DFT results

N on O's site with added H near the interface of amorphous SiO2 on β-Ga2O3(-201), β-Ga2O3, 3.1 Å from interface 1 / DFT-r2SCAN (remark: one site in one model; a metastable level in HSE06; the passivant doesn't stay bonded at the defect; the same calculation in HSE06 missed its lab check) / (+2/+1) defect level above EV of β-Ga2O3: 0.11 eV / (+1/0) defect level above EV of β-Ga2O3: 0.27 eV